Computed values

GGA-PBEsol run on Pb6Se5S (P-62m, #189) finished: E_form = -0.49 eV/atom
r²SCAN run on LaIrGe2 (Cmcm, #63) finished: E_form = -0.89 eV/atom
r²SCAN run on TlAgMnSnBr6 (R3, #146) finished: E_form = -0.97 eV/atom
PET-OMat-S (machine-learned potential) run on Fe3Ni (Immm, #71) finished: E_form = 0.03 eV/atom
r²SCAN run on Sr2IrPtSn4 (Amm2, #38) finished: E_form = -0.70 eV/atom
SevenNet-0 (machine-learned potential) run on AgAl4 (I4/mmm, #139) finished: E_form = -0.02 eV/atom
GGA-PBEsol run on Ta2NbO6 (P42/mnm, #136) finished: E_form = -2.66 eV/atom
PET-OMAD-S+D3(BJ) (machine-learned potential) run on Ga5P4Sb (I-4) finished: E_form = -0.30 eV/atom
r²SCAN run on Fe5CoRh2 (I4/mmm, #139) finished: E_form = -0.19 eV/atom
TM run on InSeO3F (P21/m, #11) (remark: doubtful: it includes the strain energy of another functional's geometry) finished: E_form = -1.49 eV/atom
r²SCAN+D3(BJ) run on ThOPo (P4/nmm), sheet, 1 layer finished: E_form = -2.68 eV/atom
r²SCAN+D3(BJ) run on Ba2CaLa3Ge3Sn3 (C2, #5) finished: E_form = -0.77 eV/atom
LAK run on Ag2InBSe4 (I-4, #82) (remark: doubtful: it includes the strain energy of another functional's geometry) finished: E_form = -0.36 eV/atom
r²SCAN run on Pd2Au5Zn (Pbam, #55) finished: E_form = -0.20 eV/atom
r²SCAN run on Ba8Sr3CaN4Bi4 (I4/mmm, #139) finished: E_form = -1.01 eV/atom
r²SCAN+D3(BJ) run on Sb3AsSe6 (P21/m), sheet, 1 layer finished: E_form = -0.14 eV/atom